First-principles data

HgTeSe2 (C2/m), sheet, 3 layers by r²SCAN+D3(BJ) → cleavage energy E_cl 0.53 J/m^2
Y6ScAlN8 (R-3m) by DFT-r2SCAN → lattice parameter a 3.370 angstrom, unit cell dimension c 65.59 angstrom